Calculated properties

Calculations on RhCo2Ni intermetallic in P4mm, #99 with DFT-r2SCAN yield a volume per atom of 11.6 Å³/atom. With optB88-vdW, we obtain for La3Tl4Sn2 in C2/m a density of electronic states g(E) within roughly 0.4 eV on either side of the Fermi level of 0.362 states/eV per atom. With DFT (LDA), we obtain for vanadium cobalt silicide (VCo2Si3) in R3m, #160 a density of electronic states g(E) within roughly 0.2 eV on either side of the Fermi level of 0.469 states/eV per atom. Calculations on the (100) surface of Zr4CoPt in I422 (6.5 Å film) with DFT (LDA) yield a calculated E_gap of 0.00 eV.